Calculated properties

When KLu2SbTe2 [P-3m1] is calculated with DFT-r2SCAN, the formation energy per atom is -1.45 eV/atom.

When Li2PdTl [F-43m] is calculated with DFT-PBE, the mass density is 7.87 g/cm³, the energy relative to competing phases is -38 meV/atom, the crystal binding energy relative to isolated atoms is 2.61 eV/atom and the density of states at the Fermi energy is 0.38 per eV per atom.

When barium hexafluorosilicate (BaSiF6) [R-3m] is calculated with DFT-r2SCAN, the clamped-ion permittivity ε_∞ computed with the r2SCAN functional is 2.18.

Experimentally, Ti3Al (P63/mmc) has a formation enthalpy of -101.2 kJ/mol (from fcc Al and alpha-Ti). When trititanium aluminide (Ti3Al) [Fm-3m] is calculated with DFT (LDA), the formation energy per atom is -0.14 eV/atom.

We ran DFT-PBE on Lu3AlO [Pm-3m] and found that its formation energy per atom is -1.25 eV/atom.

When iridium trifluoride (IrF3) [R-3c] is calculated with DFT-PBE, the bulk elastic modulus is 55 GPa.

When Al3Sn7 [C2/m] is calculated with DFT-r2SCAN, the computed energy band gap is 0.00 eV.

We ran r2SCAN+U on NaFeAs2O7 [P21] and found that its volume per atom is 13.1 Å³/atom.

When Cu2Be7Te8 [P-4m2] is calculated with DFT-r2SCAN, the magnetic moment per atom is 0.00 μB/atom.

We ran HSEsol on SrCa3S4 [C2/m] and found that its computed minimum direct band gap is 3.75 eV, its mass density is 2.97 g/cm³ and its energy relative to competing phases is 12 meV/atom.

When NaCuV2O6 [C2/c] is calculated with the RPA on the volume (on PBEsol's orbitals), the RPA atomic volume is 13.32 Å³/atom.

We ran r2SCAN+rVV10 on Ba4BiBr5 [P2/m] (remark: the crystal is unstable) and found that its reaction energy for loss of bromine as a solid is 3.71 eV per Br atom.

When AgPdF3 [Imma] is calculated with DFT-HSE06, the computed minimum direct band gap is 3.41 eV.

We ran DFT-PBE on calcium bromide iodide (CaIBr) [P21/c] and found that its magnetic moment per atom is 0.00 μB/atom.

We ran r2SCAN+U on TlVF4 [P4/mbm] (remark: the magnetic order is undecided) and found that its magnetic moment per atom is 0.33 μB/atom.

When Li2LaCu [F-43m] is calculated with DFT-PBEsol, the volume per atom is 20.6 Å³/atom.

When BaPb2F6 [P3] is calculated with DFT-HSE06, the computed minimum direct band gap is 5.49 eV.

When Mn2Ni4AlSn [P4/mmm] is calculated with DFT-r2SCAN, the formation energy per atom is -0.36 eV/atom.

We ran optB86b-vdW on Li2Pd [Fm-3m] and found that its formation energy per atom is -0.10 eV/atom.

When Sc2Rh3Sn3 [P63/mcm] is calculated with DFT-PBE, the formation energy per atom is -0.65 eV/atom.

When ScVAs [I4/mmm] is calculated with DFT-r2SCAN, the formation energy per atom is -0.99 eV/atom.

We ran r2SCAN+rVV10 on Rb8Pd3Sb8 [C2/m] (no spin) and found that its volume per atom is 36.3 Å³/atom.

When thallium metaborate (TlBO2) [P21] is calculated with DFT-HSE06, the computed energy band gap is 3.93 eV.

We ran DFT-r2SCAN on Ni3Be4 [R-3] and found that its volume per atom is 8.6 Å³/atom.